Computed values

- LaGe5 (Immm), neutral oxygen interstitial defect, 24-atom cell, Ge-rich: HSE06 (remark: doubtful: it includes the strain energy of another functional's geometry) formation energy -1.9 eV
- W5Nb2Al (Pm): r2SCAN mean distance from Nb to its 14 nearest neighbours 2.952 Å